Simulation summary

crystal & symmetry & functional & remark & highest zone-center phonon [cm⁻¹] \\
\hline
Cr$_{4}$Ga & I4/m, #87 & DFT (PBEsol) & without LO-TO splitting & 344 \\